Computed values

PBEsol gives molybdenum mononitride in P63/mmc (+1.5% [0001] uniaxial strain) a DOS within ~0.2 eV of E_F of 0.383 states/eV per atom, an energy difference ΔE with respect to the unstrained lattice of 4.887 meV per atom and a uniaxial stress (tension positive) of 10.48 GPa.
r2SCANh gives BaSeI in C2/m a theoretical E_gap of 1.54 eV.
PBEsol predicts that the gallium aluminum arsenide GaAl4As5 in I-4m2 has an E_f of -0.41 eV per atom.
HSE06+D3(BJ) predicts that VSTe in P3m1 has a total magnetic moment per atom of 0.56 μ_B/atom.
PBEsol gives the hafnium niobium oxide HfNb2O7 in Pa-3 a m_h* (harmonic average over directions) of 6.184 mₑ, a shear modulus (VRH average) of 27.73 GPa, a Hill-averaged Young's modulus of 71.28 GPa, an elastic stiffness constant C11 of 102.4 GPa and an elastic stiffness constant C12 of 31.73 GPa.
r2SCAN predicts that the Pd-Zn-Ag-Sn compound Pd4Zn2AgSn in P4/mmm (constrained to the Pd4Zn2InSn lattice) has a DOS within ~0.2 eV of E_F of 0.382 states/eV per atom.
HSE06 predicts that Na3Ba3P2Sb in P-62m has a theoretical E_gap of 1.60 eV.
r2SCAN gives Mg3Cd3Se2Te4 in P3m1 (under biaxial strain of -0.5% in the (0001) plane) (remark: without LO-TO splitting) a highest Γ-point phonon frequency of 304 cm-1.